{"compound": "Zr3C2N", "space_group": "No. 15", "method": "DFT (r2SCAN)", "unscreened plasma energy of free electrons [eV]": 5.30, "lowest plasmon [eV]": 16.02, "sunlight absorbed by an opaque piece [%]": 53, "daylight through a 10 nm film [%]": 54, "width of hyperbolic range [eV]": 0.00, "mean interband ε2 from 800 to 2500 nm": 6.9}
{"compound": "LaPt2In7", "space_group": "No. 139", "method": "DFT (r2SCAN)", "unscreened plasma energy of free electrons [eV]": 5.11, "least unscreened plasma energy over polarisations [eV]": 4.01, "lowest plasmon [eV]": 12.13, "plasmonic quality −ε1/ε2 at 633 nm": 0.50, "sunlight absorbed by an opaque piece [%]": 35, "daylight through a 10 nm film [%]": 25}
{"compound": "WFe2", "space_group": "P63/mmc", "method": "DFT (r2SCAN)", "unscreened plasma energy of free electrons [eV]": 2.92, "lowest plasmon [eV]": 22.00, "sunlight absorbed by an opaque piece [%]": 39, "daylight through a 10 nm film [%]": 13, "width of hyperbolic range [eV]": 0.00, "mean interband ε2 from 800 to 2500 nm": 49}
{"compound": "Ca5LaS6", "space_group": "No. 12", "method": "DFT (r2SCAN)", "unscreened plasma energy of free electrons [eV]": 2.87, "lowest plasmon [eV]": 1.27, "interband onset [eV]": 3.84, "width of clear window above plasmon [eV]": 2.58, "sunlight absorbed by an opaque piece [%]": 73, "daylight through a 10 nm film [%]": 95}
{"compound": "Ca5Y3S8", "space_group": "R-3m", "method": "DFT (r2SCAN)", "unscreened plasma energy of free electrons [eV]": 4.06, "least unscreened plasma energy over polarisations [eV]": 3.75, "lowest plasmon [eV]": 1.95, "width of clear window above plasmon [eV]": 2.05, "sunlight absorbed by an opaque piece [%]": 55, "daylight through a 10 nm film [%]": 92}
{"compound": "Ag4Ga3Al", "space_group": "C2/m", "method": "DFT (r2SCAN)", "unscreened plasma energy of free electrons [eV]": 7.80, "least unscreened plasma energy over polarisations [eV]": 6.86, "lowest plasmon [eV]": 10.67, "plasmonic quality −ε1/ε2 at 633 nm": 1.1, "sunlight absorbed by an opaque piece [%]": 19, "daylight through a 10 nm film [%]": 17}
{"compound": "Pt5ZnAl2", "space_group": "Cmmm", "method": "DFT (r2SCAN)", "unscreened plasma energy of free electrons [eV]": 3.12, "least unscreened plasma energy over polarisations [eV]": 2.82, "lowest plasmon [eV]": 18.32, "sunlight absorbed by an opaque piece [%]": 42, "daylight through a 10 nm film [%]": 17, "width of hyperbolic range [eV]": 0.00}
{"compound": "Ir2Ta9S6", "space_group": "No. 189", "method": "DFT (r2SCAN)", "unscreened plasma energy of free electrons [eV]": 1.86, "least unscreened plasma energy over polarisations [eV]": 0.84, "lowest plasmon [eV]": 21.86, "sunlight absorbed by an opaque piece [%]": 49, "daylight through a 10 nm film [%]": 24, "width of hyperbolic range [eV]": 0.00}